Crystal; System; Functional; Remark; Result
antipolar Pbca HfO₂ (001) slab in vacuum (6 cation layers); indexed on a 10.0 × 5.2 × 5.0 Å cell, at -3% biaxial strain, bare; r2SCAN+rVV10; not checked against measurements; "surface formation energy (mean of both faces, relative to the equally strained crystal) 2.25 J/m^2; E − E_bulk(monoclinic P21/c, unstrained) 696.8 meV per cation; excess energy of the equally strained parent bulk over the zero-strain bulk monoclinic polymorph (P21/c) 124.4 meV per cation; size of the vacuum-level shift from one face to the other 0.00 eV"
antipolar Pbca ZrO₂ (001) slab in vacuum (8 cation layers); indexed on a 10.1 × 5.3 × 5.1 Å cell, bare; one-shot HSE06 on r2SCAN+rVV10 orbitals and geometries; not checked against measurements; "surface formation energy (mean of both faces) 1.67 J/m^2; relative energy ΔE referenced to monoclinic P21/c bulk 400.1 meV per cation; total energy of the corresponding bulk phase relative to the bulk m-phase (P21/c) 54.5 meV per cation"
antipolar Pbca Hf₀.₅Zr₀.₅O₂ (210) slab in vacuum (8 cation layers); indexed on a 10.0 × 5.2 × 5.1 Å cell, Hf and Zr in alternate planes, bare; one-shot HSE06 on r2SCAN+rVV10 orbitals and geometries; not checked against measurements; "surface formation energy (mean of both faces) 1.58 J/m^2; relative energy ΔE referenced to monoclinic P21/c bulk 506.8 meV per cation; total energy of the corresponding bulk phase relative to the bulk m-phase (P21/c) 55.1 meV per cation"